Computed values

compound	symmetry	case	theory	result
monoclinic ZnCd₂HgSb₄	P2₁	temperature: 600, bands: hse06, carriers: holes, doping: 19	AMSET without the carriers' screening of phonons (r²SCAN's bands fitted to HSE06's, with spin-orbit coupling)	mobility of holes at 600 K by AMSET 155 cm²/(V s); mobility of holes at 600 K by AMSET along the second-best axis 126 cm²/(V s); share of polar phonons in the pure crystal's scattering of holes at 600 K 95 %; rate at which polar phonons scatter holes in the pure crystal at 600 K 39.6 per ps; mobility with 10¹⁹ holes per cm³ at 600 K by AMSET 139 cm²/(V s); conductivity with 10¹⁹ holes per cm³ at 600 K by AMSET 231 S/cm
orthorhombic BiAlNaSb₃	Pnma	temperature: 600, bands: hse06, carriers: holes, doping: 19	AMSET without the carriers' screening of phonons (r²SCAN's bands fitted to HSE06's, with spin-orbit coupling)	mobility of holes at 600 K by AMSET 58 cm²/(V s); mobility of holes at 600 K by AMSET along the second-best axis 67 cm²/(V s); share of polar phonons in the pure crystal's scattering of holes at 600 K 84 %; rate at which polar phonons scatter holes in the pure crystal at 600 K 60.4 per ps; mobility with 10¹⁹ holes per cm³ at 600 K by AMSET 48 cm²/(V s); conductivity with 10¹⁹ holes per cm³ at 600 K by AMSET 91 S/cm
cubic CdSeS	P2₁3	temperature: 600, bands: hse06, carriers: holes, doping: 19	AMSET without the carriers' screening of phonons (r²SCAN's bands fitted to HSE06's, with spin-orbit coupling)	mobility of holes at 600 K by AMSET 17 cm²/(V s); mobility of holes at 600 K by AMSET along the second-best axis 17 cm²/(V s); share of polar phonons in the pure crystal's scattering of holes at 600 K 98 %; rate at which polar phonons scatter holes in the pure crystal at 600 K 192.7 per ps; mobility with 10¹⁹ holes per cm³ at 600 K by AMSET 16 cm²/(V s); conductivity with 10¹⁹ holes per cm³ at 600 K by AMSET 25 S/cm
orthorhombic CuSbTe₂	Pnma	temperature: 600, bands: hse06, carriers: holes, doping: 19	AMSET without the carriers' screening of phonons (r²SCAN's bands fitted to HSE06's, with spin-orbit coupling)	mobility of holes at 600 K by AMSET 16 cm²/(V s); mobility of holes at 600 K by AMSET along the second-best axis 13 cm²/(V s); share of polar phonons in the pure crystal's scattering of holes at 600 K 93 %; rate at which polar phonons scatter holes in the pure crystal at 600 K 96.2 per ps; mobility with 10¹⁹ holes per cm³ at 600 K by AMSET 15 cm²/(V s); conductivity with 10¹⁹ holes per cm³ at 600 K by AMSET 24 S/cm
monoclinic Au₃Zn₂CuSi₂Te₈	P2	-	AMSET without the carriers' screening of phonons (r²SCAN's bands fitted to HSE06's, with spin-orbit coupling)	mobility of holes at 600 K by AMSET 3 cm²/(V s); peak power factor with holes at 600 K by AMSET 2.8 μW/(cm K²); Seebeck coefficient with 10¹⁹ holes per cm³ at 600 K by AMSET 489 μV/K; peak figure of merit with holes at 600 K for an assumed lattice 0.16; mobility of holes at 600 K by AMSET along the second-best axis 3 cm²/(V s); rate at which polar phonons scatter holes in the pure crystal at 600 K 156.9 per ps
Cu2HgSiTe4	I-42m	temperature: 600, bands: hse06, carriers: holes, doping: 19	AMSET without the carriers' screening of phonons (r²SCAN's bands fitted to HSE06's, with spin-orbit coupling)	mobility of holes at 600 K by AMSET 82 cm²/(V s); mobility of holes at 600 K by AMSET along the second-best axis 77 cm²/(V s); share of polar phonons in the pure crystal's scattering of holes at 600 K 91 %; rate at which polar phonons scatter holes in the pure crystal at 600 K 47.4 per ps; mobility with 10¹⁹ holes per cm³ at 600 K by AMSET 67 cm²/(V s); conductivity with 10¹⁹ holes per cm³ at 600 K by AMSET 108 S/cm
In2SnSe4	P-3m1	temperature: 600, bands: hse06, carriers: holes, doping: 19	AMSET without the carriers' screening of phonons (r²SCAN's bands fitted to HSE06's, with spin-orbit coupling)	mobility of holes at 600 K by AMSET 2 cm²/(V s); mobility of holes at 600 K by AMSET along the second-best axis 3 cm²/(V s); share of polar phonons in the pure crystal's scattering of holes at 600 K 86 %; rate at which polar phonons scatter holes in the pure crystal at 600 K 290.4 per ps; mobility with 10¹⁹ holes per cm³ at 600 K by AMSET 2 cm²/(V s); conductivity with 10¹⁹ holes per cm³ at 600 K by AMSET 6 S/cm
InS	Pbca	temperature: 600, bands: hse06, carriers: holes, doping: 19	AMSET without the carriers' screening of phonons (r²SCAN's bands fitted to HSE06's, with spin-orbit coupling)	mobility of holes at 600 K by AMSET 5 cm²/(V s); mobility of holes at 600 K by AMSET along the second-best axis 5 cm²/(V s); share of polar phonons in the pure crystal's scattering of holes at 600 K 97 %; rate at which polar phonons scatter holes in the pure crystal at 600 K 274.6 per ps; mobility with 10¹⁹ holes per cm³ at 600 K by AMSET 5 cm²/(V s); conductivity with 10¹⁹ holes per cm³ at 600 K by AMSET 7 S/cm
monoclinic ordered Mg₀.₂₅Cd₀.₇₅Sb	Pc	temperature: 600, bands: hse06, carriers: holes, doping: 19	AMSET without the carriers' screening of phonons (r²SCAN's bands fitted to HSE06's, with spin-orbit coupling)	mobility of holes at 600 K by AMSET 105 cm²/(V s); mobility of holes at 600 K by AMSET along the second-best axis 56 cm²/(V s); share of polar phonons in the pure crystal's scattering of holes at 600 K 98 %; rate at which polar phonons scatter holes in the pure crystal at 600 K 53.7 per ps; mobility with 10¹⁹ holes per cm³ at 600 K by AMSET 89 cm²/(V s); conductivity with 10¹⁹ holes per cm³ at 600 K by AMSET 142 S/cm
tetragonal InHg₂NaTe₄	I4̄	temperature: 600, bands: hse06, carriers: holes, doping: 19	AMSET without the carriers' screening of phonons (r²SCAN's bands fitted to HSE06's, with spin-orbit coupling)	mobility of holes at 600 K by AMSET 12 cm²/(V s); mobility of holes at 600 K by AMSET along the second-best axis 12 cm²/(V s); share of polar phonons in the pure crystal's scattering of holes at 600 K 97 %; rate at which polar phonons scatter holes in the pure crystal at 600 K 193.3 per ps; mobility with 10¹⁹ holes per cm³ at 600 K by AMSET 12 cm²/(V s); conductivity with 10¹⁹ holes per cm³ at 600 K by AMSET 19 S/cm
rhombohedral Sn₂CuIrRhZr₂Li	R3m	temperature: 600, bands: hse06, carriers: holes, doping: 19	AMSET without the carriers' screening of phonons (r²SCAN's bands fitted to HSE06's, with spin-orbit coupling)	mobility of holes at 600 K by AMSET 17 cm²/(V s); mobility of holes at 600 K by AMSET along the second-best axis 18 cm²/(V s); share of polar phonons in the pure crystal's scattering of holes at 600 K 92 %; rate at which polar phonons scatter holes in the pure crystal at 600 K 95.6 per ps; mobility with 10¹⁹ holes per cm³ at 600 K by AMSET 16 cm²/(V s); conductivity with 10¹⁹ holes per cm³ at 600 K by AMSET 25 S/cm
monoclinic Ni₃Co₂Ti₄ScLi₃Ge₅	C2	temperature: 600, bands: hse06, carriers: holes, doping: 21	AMSET (r²SCAN's bands fitted to HSE06's, with spin-orbit coupling)	mobility of holes at 600 K by AMSET 14 cm²/(V s); mobility of holes at 600 K by AMSET along the second-best axis 14 cm²/(V s); share of polar phonons in the pure crystal's scattering of holes at 600 K 94 %; rate at which polar phonons scatter holes in the pure crystal at 600 K 70.1 per ps; mobility with 10²¹ holes per cm³ at 600 K by AMSET 20 cm²/(V s); conductivity with 10²¹ holes per cm³ at 600 K by AMSET 3241 S/cm
CaSb2Te4	R-3m	temperature: 600, bands: hse06, carriers: holes, doping: 19	AMSET without the carriers' screening of phonons (r²SCAN's bands fitted to HSE06's, with spin-orbit coupling)	mobility of holes at 600 K by AMSET 24 cm²/(V s); mobility of holes at 600 K by AMSET along the second-best axis 31 cm²/(V s); share of polar phonons in the pure crystal's scattering of holes at 600 K 94 %; rate at which polar phonons scatter holes in the pure crystal at 600 K 138.3 per ps; mobility with 10¹⁹ holes per cm³ at 600 K by AMSET 21 cm²/(V s); conductivity with 10¹⁹ holes per cm³ at 600 K by AMSET 34 S/cm
orthorhombic ordered Mg₀.₅Zn₀.₅Sb	Pca2₁	temperature: 600, bands: hse06, carriers: holes, doping: 19	AMSET without the carriers' screening of phonons (r²SCAN's bands fitted to HSE06's, with spin-orbit coupling)	mobility of holes at 600 K by AMSET 83 cm²/(V s); mobility of holes at 600 K by AMSET along the second-best axis 55 cm²/(V s); share of polar phonons in the pure crystal's scattering of holes at 600 K 95 %; rate at which polar phonons scatter holes in the pure crystal at 600 K 58.5 per ps; mobility with 10¹⁹ holes per cm³ at 600 K by AMSET 71 cm²/(V s); conductivity with 10¹⁹ holes per cm³ at 600 K by AMSET 114 S/cm
cubic Nb₄MgSe₈	F4̄3m	temperature: 600, bands: hse06, carriers: holes, doping: 19	AMSET without the carriers' screening of phonons (r²SCAN's bands fitted to HSE06's, with spin-orbit coupling)	mobility of holes at 600 K by AMSET 2 cm²/(V s); mobility of holes at 600 K by AMSET along the second-best axis 2 cm²/(V s); share of polar phonons in the pure crystal's scattering of holes at 600 K 95 %; rate at which polar phonons scatter holes in the pure crystal at 600 K 216.6 per ps; mobility with 10¹⁹ holes per cm³ at 600 K by AMSET 1 cm²/(V s); conductivity with 10¹⁹ holes per cm³ at 600 K by AMSET 2 S/cm
cubic TaCu₃Te₄	P4̄3m	temperature: 600, bands: hse06, carriers: holes, doping: 19	AMSET without the carriers' screening of phonons (r²SCAN's bands fitted to HSE06's, with spin-orbit coupling)	mobility of holes at 600 K by AMSET 200 cm²/(V s); mobility of holes at 600 K by AMSET along the second-best axis 200 cm²/(V s); share of polar phonons in the pure crystal's scattering of holes at 600 K 87 %; rate at which polar phonons scatter holes in the pure crystal at 600 K 13.6 per ps; mobility with 10¹⁹ holes per cm³ at 600 K by AMSET 99 cm²/(V s); conductivity with 10¹⁹ holes per cm³ at 600 K by AMSET 158 S/cm